{"formula": "wurtzite AlN with B on 4.17% of the cation sites and Y on 4.17% of the cation sites", "case": "stress-free, one quasi-random Al44B2Y2N48 cell, single domain", "xc": "DFT (r2SCAN)", "remark": "not checked against measurements", "stiffness matrix element C11 [GPa]": 381, "stiffness matrix element C12 [GPa]": 138, "stiffness matrix element C13 [GPa]": 113, "stiffness matrix element C33 [GPa]": 365, "stiffness matrix element C44 [GPa]": 114}
{"formula": "(Zn, Si)-codoped w-Al₀.₇₅Sc₀.₂₅N with Zn on 8.33% and Si on 8.33% of cation sites", "case": "unstressed single-domain crystal, disorder represented by a single Al₂₈Sc₁₂Si₄Zn₄N₄₈ quasirandom cell", "xc": "DFT-PBEsol", "remark": "not checked against measurements", "stiffness matrix element C11 [GPa]": 304, "stiffness matrix element C12 [GPa]": 144, "stiffness matrix element C13 [GPa]": 125, "stiffness matrix element C33 [GPa]": 233, "stiffness matrix element C44 [GPa]": 92}
{"formula": "polar Pca2₁ HfO₂ containing Sc on 6.25% of cation sites together with compensating O-site vacancies on 1.56% of O sites", "case": "coherently strained (001) film, -3% biaxial, disorder represented by one Hf₃₀Sc₂O₆₃ quasirandom cell, single ferroelectric domain, 1-axis long, 3-axis parallel to the fluorite-referenced polarization", "xc": "DFT-PBEsol", "remark": "not checked against measurements", "stiffness matrix element C11 [GPa]": 464, "stiffness matrix element C22 [GPa]": 396, "stiffness matrix element C33 [GPa]": 434, "stiffness matrix element C23 [GPa]": 163, "stiffness matrix element C13 [GPa]": 152, "stiffness matrix element C12 [GPa]": 219}
{"formula": "wurtzite AlN with 18.8% Be on the cation sublattice compensated by V_N on 6.25% of N sites", "case": "unstressed single-domain crystal, disorder represented by a single Al₃₉Be₉N₄₅ quasirandom cell", "xc": "r2SCAN+rVV10", "remark": "not checked against measurements", "stiffness matrix element C11 [GPa]": 345, "stiffness matrix element C12 [GPa]": 127, "stiffness matrix element C13 [GPa]": 103, "stiffness matrix element C33 [GPa]": 324, "stiffness matrix element C44 [GPa]": 105}
{"formula": "wurtzite AlN with an Y cation site fraction of 25% and every dopant column along c fully occupied", "case": "monodomain state, Al₃₆Y₁₂N₄₈ cell at its equilibrium lattice parameters", "xc": "r2SCAN+rVV10", "remark": "not checked against measurements", "stiffness matrix element C11 [GPa]": 278, "stiffness matrix element C12 [GPa]": 137, "stiffness matrix element C13 [GPa]": 106, "stiffness matrix element C33 [GPa]": 285, "stiffness matrix element C44 [GPa]": 89}
{"formula": "polar orthorhombic (Pca21) ZrO2 with Al on 6.25% of the cation sites and compensating vacancies on 1.56% of the O sites", "case": "(001) film at -2% biaxial strain, one quasi-random Zr30Al2O63 cell, single domain, axis 1 the long one and 3 along the polarization as counted from fluorite", "xc": "DFT (r2SCAN)", "remark": "not checked against measurements", "stiffness matrix element C11 [GPa]": 369, "stiffness matrix element C22 [GPa]": 395, "stiffness matrix element C33 [GPa]": 415, "stiffness matrix element C23 [GPa]": 146, "stiffness matrix element C13 [GPa]": 109, "stiffness matrix element C12 [GPa]": 167}
{"formula": "wurtzite Al₀.₇₅Sc₀.₂₅N co-doped with Zn on 2.08% of cation sites and O on 2.08% of anion sites", "case": "unstressed single-domain crystal, disorder represented by a single Al₃₅Sc₁₂ZnN₄₇O quasirandom cell", "xc": "DFT (r2SCAN)", "remark": "not checked against measurements", "stiffness matrix element C11 [GPa]": 325, "stiffness matrix element C12 [GPa]": 143, "stiffness matrix element C13 [GPa]": 127, "stiffness matrix element C33 [GPa]": 250, "stiffness matrix element C44 [GPa]": 103}
{"formula": "polar orthorhombic (Pca21) ZrO2 with Si on 3.12% of the cation sites", "case": "stress-free, one quasi-random Zr31SiO64 cell, single domain, axis 1 the long one and 3 along the polarization as counted from fluorite", "xc": "DFT (LDA)", "remark": "not checked against measurements", "stiffness matrix element C11 [GPa]": 367, "stiffness matrix element C22 [GPa]": 380, "stiffness matrix element C33 [GPa]": 375, "stiffness matrix element C23 [GPa]": 134, "stiffness matrix element C13 [GPa]": 122, "stiffness matrix element C12 [GPa]": 147}
{"formula": "polar Pca2₁ ZrO₂ containing La on 6.25% of cation sites together with compensating O-site vacancies on 1.56% of O sites", "case": "coherently strained (001) film, -3% biaxial, disorder represented by one Zr₃₀La₂O₆₃ quasirandom cell, single ferroelectric domain, 1-axis long, 3-axis parallel to the fluorite-referenced polarization", "xc": "r2SCAN+rVV10", "remark": "not checked against measurements", "stiffness matrix element C11 [GPa]": 406, "stiffness matrix element C22 [GPa]": 342, "stiffness matrix element C33 [GPa]": 381, "stiffness matrix element C23 [GPa]": 150, "stiffness matrix element C13 [GPa]": 145, "stiffness matrix element C12 [GPa]": 186}
{"formula": "wurtzite GaN with Gd on 16.7% of the cation sites", "case": "(0001) film at +3% biaxial strain, one quasi-random Ga40Gd8N48 cell, single domain", "xc": "DFT (LDA)", "remark": "not checked against measurements", "stiffness matrix element C11 [GPa]": 253, "stiffness matrix element C12 [GPa]": 103, "stiffness matrix element C13 [GPa]": 101, "stiffness matrix element C33 [GPa]": 254, "stiffness matrix element C44 [GPa]": 82}
{"formula": "polar orthorhombic (Pca21) Hf0.5Zr0.5O2 with Si on 6.25% of the cation sites", "case": "(111) film at 0% biaxial strain, one quasi-random Hf15Zr15Si2O64 cell, single domain, axis 1 the long one and 3 along the polarization as counted from fluorite", "xc": "r2SCAN+rVV10", "remark": "not checked against measurements", "stiffness matrix element C11 [GPa]": 313, "stiffness matrix element C22 [GPa]": 381, "stiffness matrix element C33 [GPa]": 386, "stiffness matrix element C23 [GPa]": 131, "stiffness matrix element C13 [GPa]": 97, "stiffness matrix element C12 [GPa]": 121}
{"formula": "polar Pca2₁ Hf₀.₅Zr₀.₅O₂ containing Ca on 3.12% of cation sites together with compensating O-site vacancies on 1.56% of O sites", "case": "coherently strained (001) film, 0% biaxial, disorder represented by one Zr₁₆Hf₁₅CaO₆₃ quasirandom cell, single ferroelectric domain, 1-axis long, 3-axis parallel to the fluorite-referenced polarization", "xc": "DFT (LDA)", "remark": "not checked against measurements", "stiffness matrix element C11 [GPa]": 397, "stiffness matrix element C22 [GPa]": 391, "stiffness matrix element C33 [GPa]": 384, "stiffness matrix element C23 [GPa]": 135, "stiffness matrix element C13 [GPa]": 135, "stiffness matrix element C12 [GPa]": 166}
{"formula": "w-GaN with 6.25% Si and 2.08% compensating vacancies on the cation sublattice", "case": "unstressed single-domain crystal, disorder represented by a single Ga₄₄Si₃N₄₈ quasirandom cell", "xc": "DFT-PBEsol", "remark": "not checked against measurements", "stiffness matrix element C11 [GPa]": 335, "stiffness matrix element C12 [GPa]": 123, "stiffness matrix element C13 [GPa]": 90, "stiffness matrix element C33 [GPa]": 372, "stiffness matrix element C44 [GPa]": 90}
{"formula": "polar o-phase ZrO₂ (Pca2_1) doped with Ca on 3.12% of cation sites, with 1.56% of the O sites vacant for charge compensation and a further 3.12% vacant uncompensated", "case": "0 GPa, Zr₃₁CaO₆₁ quasirandom supercell, single configuration, single domain, 1-axis on the long axis, 3-axis on the polarization vector as defined from cubic fluorite", "xc": "DFT-PBEsol", "remark": "not checked against measurements", "stiffness matrix element C11 [GPa]": 339, "stiffness matrix element C22 [GPa]": 347, "stiffness matrix element C33 [GPa]": 337, "stiffness matrix element C23 [GPa]": 121, "stiffness matrix element C13 [GPa]": 115, "stiffness matrix element C12 [GPa]": 142}
{"formula": "wurtzite GaN with 8.33% In on the cation sublattice", "case": "(0001) layer biaxially strained by +2%, one quasi-random Ga₄₄In₄N₄₈ structure, one polar domain", "xc": "DFT-PBEsol", "remark": "not checked against measurements", "stiffness matrix element C11 [GPa]": 296, "stiffness matrix element C12 [GPa]": 97, "stiffness matrix element C13 [GPa]": 85, "stiffness matrix element C33 [GPa]": 324, "stiffness matrix element C44 [GPa]": 89}
{"formula": "polar Pca2₁ ZrO₂ containing Pb on 6.25% of cation sites together with compensating O-site vacancies on 3.12% of O sites", "case": "0 GPa, Zr₃₀Pb₂O₆₂ quasirandom supercell, single configuration, single domain, 1-axis on the long axis, 3-axis on the polarization vector as defined from cubic fluorite", "xc": "DFT (LDA)", "remark": "not checked against measurements", "stiffness matrix element C11 [GPa]": 357, "stiffness matrix element C22 [GPa]": 330, "stiffness matrix element C33 [GPa]": 323, "stiffness matrix element C23 [GPa]": 111, "stiffness matrix element C13 [GPa]": 108, "stiffness matrix element C12 [GPa]": 137}
{"formula": "wurtzite GaN co-doped with Mg on 8.33% of cation sites and O on 8.33% of anion sites", "case": "unstressed single-domain crystal, disorder represented by a single Ga₄₄Mg₄N₄₄O₄ quasirandom cell", "xc": "hybrid DFT (HSE06)", "remark": "not checked against measurements", "stiffness matrix element C11 [GPa]": 343, "stiffness matrix element C12 [GPa]": 130, "stiffness matrix element C13 [GPa]": 97, "stiffness matrix element C33 [GPa]": 366, "stiffness matrix element C44 [GPa]": 93}
{"formula": "wurtzite GaN with 33.3% In on the cation sublattice", "case": "(0001) layer biaxially strained by +1%, one quasi-random Ga₃₂In₁₆N₄₈ structure, one polar domain", "xc": "DFT (r2SCAN)", "remark": "not checked against measurements", "stiffness matrix element C11 [GPa]": 287, "stiffness matrix element C12 [GPa]": 111, "stiffness matrix element C13 [GPa]": 92, "stiffness matrix element C33 [GPa]": 305, "stiffness matrix element C44 [GPa]": 79}
{"formula": "wurtzite ZnO with Ca on 16.7% of the cation sites", "case": "stress-free, one quasi-random Zn40Ca8O48 cell, single domain", "xc": "DFT (LDA)", "remark": "not checked against measurements", "stiffness matrix element C11 [GPa]": 196, "stiffness matrix element C12 [GPa]": 128, "stiffness matrix element C13 [GPa]": 116, "stiffness matrix element C33 [GPa]": 170, "stiffness matrix element C44 [GPa]": 35}
{"formula": "wurtzite GaN co-doped with Be on 4.17% of cation sites and O on 4.17% of anion sites", "case": "unstressed single-domain crystal, disorder represented by a single Ga₄₆Be₂N₄₆O₂ quasirandom cell", "xc": "DFT-PBEsol", "remark": "not checked against measurements", "stiffness matrix element C11 [GPa]": 327, "stiffness matrix element C12 [GPa]": 119, "stiffness matrix element C13 [GPa]": 90, "stiffness matrix element C33 [GPa]": 377, "stiffness matrix element C44 [GPa]": 88}
{"formula": "wurtzite Al₀.₈₃Sc₀.₁₇N with 16.7% Y on the cation sublattice", "case": "unstressed single-domain crystal, disorder represented by a single Al₃₂Sc₈Y₈N₄₈ quasirandom cell", "xc": "DFT-PBEsol", "remark": "not checked against measurements", "stiffness matrix element C11 [GPa]": 263, "stiffness matrix element C12 [GPa]": 141, "stiffness matrix element C13 [GPa]": 124, "stiffness matrix element C33 [GPa]": 201, "stiffness matrix element C44 [GPa]": 84}
{"formula": "wurtzite Al₀.₆₇Sc₀.₃₃N with 18.8% Be on the cation sublattice compensated by V_N on 6.25% of N sites", "case": "unstressed single-domain crystal, disorder represented by a single Al₂₃Sc₁₆Be₉N₄₅ quasirandom cell", "xc": "DFT-PBEsol", "remark": "not checked against measurements", "stiffness matrix element C11 [GPa]": 238, "stiffness matrix element C12 [GPa]": 135, "stiffness matrix element C13 [GPa]": 114, "stiffness matrix element C33 [GPa]": 150, "stiffness matrix element C44 [GPa]": 94}
{"formula": "polar orthorhombic (Pca21) ZrO2 with Ba on 6.25% of the cation sites and compensating vacancies on 3.12% of the O sites", "case": "(111) film at 0% biaxial strain, one quasi-random Zr30Ba2O62 cell, single domain, axis 1 the long one and 3 along the polarization as counted from fluorite", "xc": "DFT (r2SCAN)", "remark": "not checked against measurements", "stiffness matrix element C11 [GPa]": 313, "stiffness matrix element C22 [GPa]": 309, "stiffness matrix element C33 [GPa]": 326, "stiffness matrix element C23 [GPa]": 101, "stiffness matrix element C13 [GPa]": 91, "stiffness matrix element C12 [GPa]": 111}
{"formula": "(Ca, Si)-codoped w-AlN with Ca on 25% and Si on 25% of cation sites", "case": "unstressed single-domain crystal, disorder represented by a single Al₂₄Ca₁₂Si₁₂N₄₈ quasirandom cell", "xc": "DFT-PBEsol", "remark": "not checked against measurements", "stiffness matrix element C11 [GPa]": 255, "stiffness matrix element C12 [GPa]": 119, "stiffness matrix element C13 [GPa]": 106, "stiffness matrix element C33 [GPa]": 249, "stiffness matrix element C44 [GPa]": 80}
{"formula": "cerium-doped Pca2_1 HfO₂ (6.25% of cation sites) with the dopants filling neighbouring cation planes perpendicular to the polar c axis successively", "case": "mechanically free, Hf₃₀Ce₂O₆₄ cell, monodomain, long axis as 1, polarization as 3, sign of P taken from the fluorite reference", "xc": "DFT (r2SCAN)", "remark": "not checked against measurements", "stiffness matrix element C11 [GPa]": 370, "stiffness matrix element C22 [GPa]": 407, "stiffness matrix element C33 [GPa]": 397, "stiffness matrix element C23 [GPa]": 135, "stiffness matrix element C13 [GPa]": 110, "stiffness matrix element C12 [GPa]": 146}
{"formula": "polar orthorhombic (Pca21) HfO2 with N on 9.38% of the anion sites and compensating vacancies on 4.69% of the O sites", "case": "stress-free, Hf32O55N6 cell, single domain, axis 1 the long one and 3 along the polarization as counted from fluorite", "xc": "hybrid DFT (HSE06)", "remark": "not checked against measurements; the polar phase is strongly distorted", "stiffness matrix element C11 [GPa]": 363, "stiffness matrix element C22 [GPa]": 412, "stiffness matrix element C33 [GPa]": 438, "stiffness matrix element C23 [GPa]": 140, "stiffness matrix element C13 [GPa]": 105, "stiffness matrix element C12 [GPa]": 136}
{"formula": "wurtzite GaN with B on 8.33% of the cation sites", "case": "(0001) film at -2% biaxial strain, one quasi-random Ga44B4N48 cell, single domain", "xc": "DFT (r2SCAN)", "remark": "not checked against measurements", "stiffness matrix element C11 [GPa]": 421, "stiffness matrix element C12 [GPa]": 169, "stiffness matrix element C13 [GPa]": 108, "stiffness matrix element C33 [GPa]": 441, "stiffness matrix element C44 [GPa]": 101}
{"formula": "wurtzite GaN with Zn on 4.17% of the cation sites and O on 4.17% of the anion sites", "case": "stress-free, one quasi-random Ga46Zn2N46O2 cell, single domain", "xc": "DFT-PBEsol", "remark": "not checked against measurements", "stiffness matrix element C11 [GPa]": 334, "stiffness matrix element C12 [GPa]": 127, "stiffness matrix element C13 [GPa]": 94, "stiffness matrix element C33 [GPa]": 371, "stiffness matrix element C44 [GPa]": 88}
{"formula": "wurtzite Al₀.₈₃Sc₀.₁₇N with 8.33% In on the cation sublattice", "case": "unstressed single-domain crystal, disorder represented by a single Al₃₆Sc₈In₄N₄₈ quasirandom cell", "xc": "DFT (r2SCAN)", "remark": "not checked against measurements", "stiffness matrix element C11 [GPa]": 332, "stiffness matrix element C12 [GPa]": 140, "stiffness matrix element C13 [GPa]": 120, "stiffness matrix element C33 [GPa]": 284, "stiffness matrix element C44 [GPa]": 101}
{"formula": "wurtzite GaN with Li on 8.33% of the cation sites and P on 8.33% of the cation sites", "case": "stress-free, one quasi-random Ga40Li4P4N48 cell, single domain", "xc": "DFT-PBEsol", "remark": "not checked against measurements", "stiffness matrix element C11 [GPa]": 297, "stiffness matrix element C12 [GPa]": 111, "stiffness matrix element C13 [GPa]": 85, "stiffness matrix element C33 [GPa]": 302, "stiffness matrix element C44 [GPa]": 79}
{"formula": "wurtzite AlN with 8.33% La on the cation sublattice", "case": "(0001) layer biaxially strained by -2%, one quasi-random Al₄₄La₄N₄₈ structure, one polar domain", "xc": "DFT (LDA)", "remark": "not checked against measurements", "stiffness matrix element C11 [GPa]": 352, "stiffness matrix element C12 [GPa]": 166, "stiffness matrix element C13 [GPa]": 120, "stiffness matrix element C33 [GPa]": 368, "stiffness matrix element C44 [GPa]": 83}
{"formula": "(Zn, Zr)-codoped w-Al₀.₇₅Sc₀.₂₅N with Zn on 4.17% and Zr on 4.17% of cation sites", "case": "unstressed single-domain crystal, disorder represented by a single Al₃₂Sc₁₂Zr₂Zn₂N₄₈ quasirandom cell", "xc": "DFT (r2SCAN)", "remark": "not checked against measurements", "stiffness matrix element C11 [GPa]": 312, "stiffness matrix element C12 [GPa]": 144, "stiffness matrix element C13 [GPa]": 128, "stiffness matrix element C33 [GPa]": 233, "stiffness matrix element C44 [GPa]": 98}